DFT-HSE06 gives barium cuprate (No. 152) a computed E_g (direct) of 1.68 eV.